Calculated properties

When the orthorhombic BiVO$_4$(010)/cubic Ca$_2$Ta$_2$O$_7$(100) interface is calculated with r2SCAN+rVV10, the d$_{min}$ (film–substrate) is 2.06 Å and the interface dipole is 1.15 eV. When Fm-3m Ag(111) on I4/m Ga2Te5(100), fit 3 is calculated with r2SCAN+rVV10, the d$_{min}$ (film–substrate) is 2.70 Å and the interface dipole is -1.17 eV. When I4/mcm Ba3SiO5(110) on P3221 SiO2(10-10) is calculated with r2SCAN+rVV10, the d$_{min}$ (film–substrate) is 1.61 Å. When Fm-3m Al(100) on I4/mmm Rb2HgO2(110), fit 3 is calculated with r2SCAN+rVV10, the d$_{min}$ (film–substrate) is 1.69 Å and the interface dipole is 2.01 eV. When the cubic HfN(100)/hexagonal BN(0001) interface is calculated with r2SCAN+rVV10, the d$_{min}$ (film–substrate) is 2.82 Å and the interface dipole is 0.480 eV. We ran r2SCAN+rVV10 on the cubic Ag(110)/triclinic Ca$_2$V$_2$O$_7$(001) interface and found that its d$_{min}$ (film–substrate) is 2.32 Å and its interface dipole is 0.290 eV. When the cubic Fe(110)/tetragonal AlGaAs$_2$(112) [zincblende (110)] interface, lattice match 2 is calculated with r2SCAN+rVV10, the d$_{min}$ (film–substrate) is 2.41 Å and the interface dipole is 0.599 eV. We ran r2SCAN+rVV10 on the cubic Al(100)/monoclinic Bi$_2$In$_4$S$_9$(100) interface and found that its d$_{min}$ (film–substrate) is 2.26 Å and its interface dipole is -0.643 eV. When the hexagonal C(0001)/trigonal CaO$_2$H$_2$(0001) interface is calculated with r2SCAN+rVV10, the d$_{min}$ (film–substrate) is 2.41 Å and the interface dipole is -0.0710 eV. When Pnma Ni2Si(100) on P61 In2Se3(10-10) is calculated with r2SCAN+rVV10, the d$_{min}$ (film–substrate) is 2.29 Å and the interface dipole is -0.518 eV. We ran r2SCAN+rVV10 on the cubic CsF(100)/cubic Si(100) interface, lattice match 3 and found that its d$_{min}$ (film–substrate) is 1.69 Å and its interface dipole is -1.52 eV. When the hexagonal MnSb(10-10)/orthorhombic ZrGeTe$_4$(010) interface is calculated with r2SCAN+rVV10, the d$_{min}$ (film–substrate) is 2.59 Å and the interface dipole is 0.0846 eV. When the cubic RuAl(111)/tetragonal BaMoO$_4$(101) interface is calculated with r2SCAN+rVV10, the d$_{min}$ (film–substrate) is 2.07 Å and the interface dipole is 2.34 eV. When the tetragonal Mo$_3$B$_2$(100)/cubic MgSe$_2$(110) interface is calculated with r2SCAN+rVV10, the d$_{min}$ (film–substrate) is 2.13 Å and the interface dipole is -0.126 eV. We ran r2SCAN+rVV10 on the tetragonal In(101)/cubic LaMg$_2$(111) interface, lattice match 3 and found that its d$_{min}$ (film–substrate) is 2.87 Å. When the rhombohedral LaAlO$_3$(01-12)/trigonal BaMg$_2$P$_2$(0001) interface is calculated with r2SCAN+rVV10, the d$_{min}$ (film–substrate) is 1.92 Å. When the cubic Fe$_3$Si(110)/hexagonal Si$_3$N$_4$(10-10) interface is calculated with r2SCAN+rVV10, the d$_{min}$ (film–substrate) is 1.92 Å and the interface dipole is -0.722 eV. We ran r2SCAN+rVV10 on the cubic HfIr$_3$(110)/cubic CdO(100) interface and found that its d$_{min}$ (film–substrate) is 2.04 Å and its interface dipole is 0.432 eV. We ran r2SCAN+rVV10 on the cubic Al(110)/cubic GaAs(111)A interface, lattice match 4 and found that its d$_{min}$ (film–substrate) is 2.48 Å and its interface dipole is -0.737 eV. We ran r2SCAN+rVV10 on the cubic Ag(100)/orthorhombic Sc$_2$Se$_3$(111) interface and found that its d$_{min}$ (film–substrate) is 2.64 Å and its interface dipole is -0.877 eV. When the tetragonal Mo$_2$N(001)/SiO$_2$(001) [I-42d] interface is calculated with r2SCAN+rVV10, the d$_{min}$ (film–substrate) is 1.78 Å. We ran r2SCAN+rVV10 on Im-3m W(110) on P-3m1 BaMg2Sb2(0001), fit 2 and found that its d$_{min}$ (film–substrate) is 2.71 Å and its interface dipole is 1.78 eV. We ran r2SCAN+rVV10 on the cubic Al(110)/tetragonal Pb$_2$ZrTiO$_6$(110) [perovskite (100)] interface and found that its d$_{min}$ (film–substrate) is 1.78 Å and its interface dipole is 1.19 eV. We ran r2SCAN+rVV10 on the rhombohedral ZnTiO$_3$(0001)/cubic Si(111) interface and found that its d$_{min}$ (film–substrate) is 1.73 Å. When the monoclinic Cu$_6$Sn$_5$(001)/tetragonal Ca$_2$ZnN$_2$(001) interface is calculated with r2SCAN+rVV10, the d$_{min}$ (film–substrate) is 1.93 Å and the interface dipole is 2.85 eV. When the cubic Ag(110)/cubic CsPbCl$_3$(110) interface, lattice match 2 is calculated with r2SCAN+rVV10, the d$_{min}$ (film–substrate) is 2.59 Å and the interface dipole is -9.12e-05 eV. We ran r2SCAN+rVV10 on the tetragonal NbP(103)/rhombohedral Sb$_2$Te$_3$(0001) interface and found that its d$_{min}$ (film–substrate) is 2.93 Å and its interface dipole is 0.545 eV. When the cubic Nb$_3$Au(100)/tetragonal TeO$_2$(100) interface is calculated with r2SCAN+rVV10, the d$_{min}$ (film–substrate) is 1.83 Å and the interface dipole is 0.373 eV. We ran r2SCAN+rVV10 on the orthorhombic Nb$_3$B$_4$(001)/rhombohedral Bi$_2$Te$_3$(0001) interface and found that its d$_{min}$ (film–substrate) is 2.76 Å and its interface dipole is -0.346 eV. When Fm-3m Cu(100) on I4/mmm Sr3Ti2O7(001), fit 2 is calculated with r2SCAN+rVV10, the d$_{min}$ (film–substrate) is 2.04 Å and the interface dipole is 2.90 eV. We ran r2SCAN+rVV10 on the cubic Nb$_3$Ge(110)/rhombohedral LaAlO$_3$(11-20) interface and found that its d$_{min}$ (film–substrate) is 1.99 Å and its interface dipole is 0.386 eV. When the cubic Ca(100)/cubic MgO(100) interface is calculated with r2SCAN+rVV10, the d$_{min}$ (film–substrate) is 2.48 Å and the interface dipole is 1.10 eV.